{"formula": "gas-phase reaction BCl2(NEt2) → BCl2(NHEt) + C2H4", "xc": "ωB97M-V//PBE0-D3(BJ)", "remark": "not checked against measurements", "ΔH‡ (298 K), one step [kJ mol⁻¹]": 343.4, "GTS − G_reactants at 298 K and 1 bar, single step [kJ mol⁻¹]": 339, "GTS − G_reactants at 500 K and 1 bar, single step [kJ mol⁻¹]": 335, "GTS − G_reactants at 700 K and 1 bar, single step [kJ mol⁻¹]": 331}
{"formula": "the gas-phase protolysis IrF6 + CH3OH → Ir(CH3O)F5 + HF", "xc": "r2SCAN-D4//ωB97X-D3(BJ)", "remark": "the same calculation in ωB97M-V missed its lab check on activation energies; strong spin-orbit coupling is left out", "H(TS) − H(separated reactants) at 298 K on the quartet path [kJ mol⁻¹]": 125.8}